a-InGaZnO4, O atom (bonded to 2 Ga and 2 Zn; 2.73 Å from the defect) at interstitial H (charge +1; as a hydroxyl; nearest metals Zn at 2.3 Å, In at 2.5 Å, Zn at 2.6 Å, Ga at 2.6 Å and Zn at 2.8 Å); r²SCAN (remark: such values missed their lab check; a learned potential made the glass); ¹⁷O quadrupole coupling C_Q (eQV_zz/h): -4.30 MHz; quadrupolar asymmetry parameter ηQ: 0.53